Calculations on hexagonal Mo₂Ti₃SiC₄ [P6₃/mmc] with r²SCAN yield a net magnetic moment of 0.00 μB/atom. With r2SCAN+rVV10, we obtain for orthorhombic VRb₂Se₃ [Cmcm] (remark: the magnetic order is undecided) a net magnetic moment of 0.17 μB/atom. Calculations on Ni3TeO6 [Ia-3] with r2SCAN+U yield a net magnetic moment of 0.00 μB/atom. Calculations on orthorhombic GaMo₂Ta₂B₄ [Immm] with r²SCAN yield a net magnetic moment of 0.00 μB/atom. With r²SCAN, we obtain for YCo2P2 [I4/mmm] (remark: the magnetic order is undecided) a net magnetic moment of 0.00 μB/atom. Calculations on eta-carbide Cr₃Nb₃C with r²SCAN yield a net magnetic moment of 0.00 μB/atom. Calculations on triclinic TcAl₇Ag₈F₃₂ [P1̄] with r²SCAN (remark: the magnetic order is undecided) yield a net magnetic moment of 0.04 μB/atom. With r2SCAN+U, we obtain for rhombohedral CrNi₁₅TlSi₇O₃₂ [R3m] (remark: the magnetic order is undecided) a net magnetic moment of 0.02 μB/atom. With r²SCAN, we obtain for orthorhombic VTi₂BC₂ [Cmcm] a net magnetic moment of 0.00 μB/atom. With r²SCAN, we obtain for Mn4GeBi [P4/nmm] a net magnetic moment of 0.05 μB/atom. With r²SCAN, we obtain for orthorhombic GaCa₃O [Imma] a net magnetic moment of 0.00 μB/atom. Calculations on Sc2In2S [R-3m] with r2SCAN+rVV10 yield a net magnetic moment of 0.00 μB/atom. With r²SCAN, we obtain for monoclinic PbMoTaHf [C2/m] a net magnetic moment of 0.00 μB/atom. Calculations on triclinic GeTa₂O₆ [P1̄] with r2SCAN+rVV10 yield a net magnetic moment of 0.00 μB/atom. Calculations on Zn23BeS23 [P1] with LDA yield a net magnetic moment of 0.00 μB/atom. Calculations on rhombohedral Hf₂CaSrO₆ [R3] with r2SCAN+rVV10 yield a net magnetic moment of 0.00 μB/atom.